Calculated properties

formula & space group & method & calculated optical energy gap from BSE on top of G0W0 [eV] & energy of the lowest-lying direct excitonic state at the G₀W₀+BSE level [eV] & calculated binding energy of the exciton associated with the optical gap [eV] \\
\hline
Cl1 F2 Sc1 & No. 63 & G0W0 with the Bethe-Salpeter equation (from r²SCAN) & 6.01 & 6.09 & 1.66 \\